First-principles data

crystal	space group	system	functional	remark	result
Cd2SSe	R-3m	-	PBEsol	doubtful	DOS near E_F (about ±0.2 eV) 0.126 states/eV per atom
TaWN2	Imm2	+2.25% shear strain between [100] and [001]	PBEsol	-	DOS near E_F (about ±0.2 eV) 0.352 states/eV per atom; mean Fermi speed 5.412 10⁵ m/s
tantalum germanide TaGe	F-43m	-	PBEsol	-	DOS near E_F (about ±0.2 eV) 0.825 states/eV per atom; mean Fermi speed 3.835 10⁵ m/s
VWO5	Amm2	-	PBE	-	DOS near E_F (about ±0.2 eV) 0.309 states/eV per atom; electron spin polarization in an energy window around E_F 75.39 %; largest single-site spin moment (m_max) 0.922 μ_B
SiC3	Pmm2	pressurized to 2 GPa	PBE+D3	-	DOS near E_F (about ±0.2 eV) 0.051 states/eV per atom
GaCuBTe4	I-4	uniaxially strained by -3% along [001]	PBE	-	DOS near E_F (about ±0.2 eV) 0.418 states/eV per atom; energy difference ΔE with respect to the unstrained lattice 3.321 meV/atom; uniaxial stress σ (positive in tension) -1.253 GPa
Ba-Au compound BaAu5	P6/mmm	uniaxial [1-100] strain of +4.5%, laterally clamped	LDA	doubtful: the k-mesh, or the interpolation on it, may be too coarse	DOS near E_F (about ±0.2 eV) 0.462 states/eV per atom
potassium lead copper chloride K2PbCuCl6	Fm-3m	-	BLYP	doubtful	DOS near E_F (about ±0.2 eV) 0.199 states/eV per atom